Q: What does TASK give for tetragonal BeMgSn$_{2}$P$_{4}$ [I-42m] (at the lattice parameters of BeMgSn$_{2}$As$_{4}$)?
A: The computed minimum direct band gap is 1.198 eV.

Q: What does HSE06+BSE give for rocksalt SrO [Fm-3m] (uniaxially strained by -1.6% along [111])?
A: The RI at 589 nm (incl. excitons) is 2.078.
Experimentally, unstrained SrO (rock-salt, Fm-3m) has a refractive index of 1.87 (at 589 nm).